| Compound | Method | Remark | Common logarithm of the rate constant of the forward reaction in s⁻¹ per site, at 200 °C and unit coverages | Common logarithm of the rate constant of the forward reaction in s⁻¹ per site, at 300 °C and unit coverages | Common logarithm of the rate constant of the forward reaction in s⁻¹ per site, at 400 °C and unit coverages | log10 of the reverse reaction rate per site in s⁻¹ at unit coverages and 300 °C |
|---|---|---|---|---|---|---|
| step in which adsorbed CCHC(C)O and adsorbed O react to give adsorbed CCC(C)O and adsorbed OH on Mo(321) | harmonic transition-state theory on rev-vdW-DF2 | this method missed its lab check on barriers | -5.5 | -2.2 | 0.1 | 4.3 |
| cyclo[C(C(CH)(CH3))CHCHC(CH3)(O)CHCH]_ad + O_ad → cyclo[C(C(CH)(CH3))CCHC(CH3)(O)CHCH]_ad + OH_ad on the (10-11) surface of Ru | harmonic transition-state theory on RPBE//rev-vdW-DF2 | - | -3.2 | -0.4 | 1.6 | 0.0 |